r²SCAN predicts that Mn3Ni2Be20Al5 [No. 5] has a shear modulus of elasticity of 147.5 GPa and a Young's modulus (Y) of 322 GPa.
r²SCAN predicts that Ir4Ge3 [No. 220] (spin-paired calculation) has a theoretical bandgap of 0.00 eV.
r²SCAN predicts that Ni3Cu [No. 139] has a largest site-resolved magnetic moment of 0.75 μB, a magnetisation μ_0M of 0.52 T, an unsigned degree of spin polarisation at E_F of 63 % and an energy of the lowest non-ferromagnetic order relative to the ferromagnetic state of 55 meV per magnetic atom.
r²SCAN gives InMoO3 [R3c] a mass density of 6.99 g/cc, an energy relative to the most stable decomposition products of 185 meV per atom and a cohesive energy (E_coh) of 5.01 eV per atom.
r2SCAN+DMFT at 600 K with a fixed double counting, paramagnetic predicts that Fe2Rh [No. 139] (double counting: fixed, bands: r2scan, kelvin: 600) has a gap in the paramagnetic DMFT spectral function of 0.0 eV, a largest dynamically screened local magnetic moment along a single axis in the paramagnetic phase (DMFT) of 2.41 μB and a maximum instantaneous local moment along a single axis (DMFT) of 2.70 μB.
r2SCAN+rVV10 predicts that ScSbSe2 [No. 11] has a formation enthalpy of -1.21 eV per atom.
r²SCAN predicts that AlNb3O6 [No. 148] has a mass density of 5.30 g/cc and an energy relative to the most stable decomposition products of 52 meV per atom.
PBEsol gives Li3Sc3MgCu4Ga4 [No. 160] a mass density of 5.25 g/cc, an energy relative to the most stable decomposition products of 43 meV per atom and a density of states at the Fermi energy of 0.33 per eV per atom.